Simulation summary

- intermetallic LiCuBi (F4̄3m, no. 216): PBEsol volume per atom 20 Å³/atom
- lanthanum lead tantalum oxide LaPb₂TaO₆ (Amm2, no. 38): PBE volume per atom 19 Å³/atom
- Cd6As3P (R-3m): LDA volume per atom 24 Å³/atom
- titanium vanadium silicide TiVSi₂ (Immm, no. 71), +2% [001] uniaxial strain: PBEsol volume per atom 13 Å³/atom
- Sr₂Ti₂Sb₂OF₂ (I4/mmm, no. 139), +1.5% biaxial strain parallel to (001): PBE volume per atom 20 Å³/atom
- GeSi4 (R3m), -1% biaxial strain in the (10-10) plane: PBEsol volume per atom 20 Å³/atom
- Ti4TaC5 (R-3m): GFN1-xTB (tight binding) volume per atom 9 Å³/atom
- SbB₂N₃ (Amm2, no. 38): rev-vdW-DF2 volume per atom 11 Å³/atom